First-principles data

1. SrMnO2I in Cmcm, #63: r2SCAN+U hole mass along the a-axis 0.61 m_0, hole effective mass along the c axis 0.72 m_0
2. Cs2KHfOF5 in I4mm, #107: DFT (r2SCAN) hole effective mass mh* in the (001) plane 3.1 m_0
3. AlV3O6 in C2, #5: r2SCAN+U hole mass along the a-axis 42 m_0
4. Fr4AgBr3 in Cmmm, #65: r2SCAN+rVV10 hole effective mass along the c axis 1.1 m_0, b-axis hole effective mass 6.0 m_0, hole mass along the a-axis 30 m_0